zinc-blende indium phosphide [#216], complex of substitutional tin on the indium site and substitutional beryllium on the indium site (Sn$_{\mathrm{In}}$–Be$_{\mathrm{In}}$), net charge 0 e by DFT (r2SCAN) → Bader charge of P (one atom 1.3 Å from the defect's centre) -0.98 e, Bader charge of P (mean over 2 atoms 3.0 Å from the defect's centre) -1.04 e, Bader charge of P (mean over 2 atoms 3.3 Å from the defect's centre) -0.83 e, Bader charge of In (mean over 4 atoms 3.5 Å from the defect's centre) 0.81 e, Bader charge of P (one atom 4.1 Å from the defect's centre) -1.03 e, Bader charge of P (one atom 4.4 Å from the defect's centre) -0.83 e
hydrogen interstitial defect in amorphous In-Hf-Zn oxide of metal composition In:Hf:Zn = 3:1:2, 145-atom supercell, sample 4, E$_{F}$ at the CBM, referenced to ½H$_{2}$ by HSE06 (relaxed in HSE06) (remark: a learned potential made the glass; the activation energy is too high, to judge by measurements on In-Ga-Zn oxides) → lowest formation energy plus long-range migration barrier (charge +1) 0.52 eV
bilayer of GaSe-type GaInS2 (S-In-Ga-S from the bottom) on PtSe2 in AbC AbbA stacking, site order bottom to top, uppercase = anion, coherently strained layers by optB86b-vdW (remark: not checked against measurements) → theoretical band gap 1.03 eV
h-boron nitride [#194], complex of a nitrogen-site vacancy and substitutional silicon on the boron site (V$_{\mathrm{N}}$–Si$_{\mathrm{B}}$), at the measured lattice, charge -1, spin 1/2, about C2 symmetry, nucleus: Si with 2 N at 1.85 to 1.86 Å and 2 B at 1.96 to 1.97 Å, part of the defect and with the most spin by PBEsol on HSE06 geometries (remark: the isotropic part lacks core polarization) → isotropic ²⁹Si hyperfine coupling a -12.8 MHz, axial ²⁹Si hyperfine coupling b (A∥ = a + 2b) -41.2 MHz
OH adsorbed on the MeCp-precovered Rh(211) surface (1.7 MeCp/nm²), supercell area of 1.78 nm² by RPBE//rev-vdW-DF2 (remark: the same calculation in rev-vdW-DF2 missed its lab check on clean surfaces; the layer has a lower arrangement that the search missed) → formation energy (against H2O(g) and H2(g)) -0.27 eV
Ge(111), with one H on each top Ge atom, etch step (*Ge)GeCl3 + H2O(g) → *GeH + GeCl3(OH)(g) (H2O breaking the last Ge-Ge back bond), 1.25 nm² cell by r2SCAN+rVV10 (remark: not checked against measurements) → adsorption energy before reaction (negative if bound) -0.28 eV, reaction energy (from the separated reactants to the separated products) 0.71 eV, reaction energy (from the separated reactants to the adsorbed products, before desorption) 0.39 eV, desorption energy of the gaseous product 0.33 eV
V_Si near the interface of SiO$_{2}$ on the polar faces of 4H-SiC, model 3, Si-face 4H-SiC (0001) with SiO$_{2}$, interface 1, site 0.6 Å inside the 4H-SiC bonded to 3 C atoms and 1 O atoms by hybrid DFT (HSE06) (remark: one site in one model; one charge is only metastable; includes a wider rearrangement of the stack; this method missed its lab check) → vertical level above valence band of 4H-SiC (charge -4 to -3) 3.17 eV, relaxation energy after the vertical transition (charge -4 to -3) 0.44 eV, mass-weighted displacement ΔQ between the charge states (-3/-4) 1.1 amu^½ Å
surface reaction CH$_{3}$CH(CH$_{3}$)OH_ads → CH$_{3}$CH(CH$_{3}$)O_ads + H_ads on Mo(110) with 10.7 × 10¹⁴ cm⁻² of preadsorbed O, supercell area of 1.12 nm² by harmonic transition-state theory on r2SCAN+rVV10//rev-vdW-DF2 (remark: the same calculation in rev-vdW-DF2 missed its lab check on clean surfaces' barriers; the layer has a lower arrangement that the search missed; any barrier to entering the layer is left out; may be too fast, as any rise to the separated fragments isn't counted) → log10 of the reaction probability per collision from the gas (300 °C, if the layer doesn't block it) 0.0
Ga-N bond-breaking step in wet etching of GaN (modeled by the Ga(OH)F(H$_{2}$O)-NHGa(OH)$_{2}$(H$_{2}$O) cluster) by liquid water, +3 explicit H2O, pure H2O, hydrolysis by LC-ωPBE-D3(BJ)/SMD//B3LYP-D4 (remark: this method missed its lab check; the metal has fewer neighbors than in many solids, so may react far more easily than its film; the metal may hold too few waters; ωB97M-V's barriers on metals are below measured ones; forms with a further bridge, which can be much lower, were left out) → Gibbs energy barrier at 25 °C (largest rise from the reactants or any minimum reached first) 60.8 kJ/mol, log10 of the Eyring rate per bond in s⁻¹ (25 °C, in pure water) 2.1
polar Pca2₁ HfO$_{2}$ with cation-site fractions of 3.12% Si and 3.12% Ti, stress-free, Hf$_{30}$SiTiO$_{64}$ SQS supercell, one configuration by HSE06 on r2SCAN+rVV10 geometries (remark: not checked against measurements) → theoretical band gap (counting any defect levels) 4.65 eV
reaction PtO(MeCp)* → Pt(MeCp)* + O* on Pt(111) by r2SCAN+rVV10//rev-vdW-DF2 (remark: this method puts whole depositions too far uphill; an adsorbate's ring lies on the surface, and has nearly left its metal) → reaction energy (each species adsorbed separately) -0.32 eV
As_2O≡Ga• near Al$_{2}$O$_{3}$ on cation-terminated In$_{0.5}$Ga$_{0.5}$As(001), 0.5 Å into the In0.5Ga0.5As from interface 1, the upper cation-terminated (001) face of In0.5Ga0.5As against Al2O3, total charge 0, reaction: Ga-H + H′2 → Ga-H′ + HH′ by r2SCAN+rVV10 + transition-state theory with a kT/h prefactor (remark: one path at one site in one model; not checked against measurements) → log10 of the zero-point-corrected forward rate per second (at 125 °C) -4.5, log10 of the zero-point-corrected forward rate per second (at 400 °C) 2.8, log10 of the zero-point-corrected reverse rate per second (at 125 °C) -4.0, log10 of the zero-point-corrected reverse rate per second (at 400 °C) 3.1